DFT results

With TM, we obtain for BiZnP (P3m1, no. 156) a formation energy of 0.10 eV/atom. Calculations on YBa4SbO8 (Cmmm, no. 65) with SevenNet-0 (machine-learned potential) yield a formation energy of -2.69 eV/atom. Calculations on Pd2TiHfGe4 (P4mm, no. 99) with MACE-MPA-0 (machine-learned potential) yield a formation energy of -0.51 eV/atom. With DFT (r2SCAN), we obtain for AlZn4Hf5 (P4/mmm, no. 123) a formation energy of -0.24 eV/atom.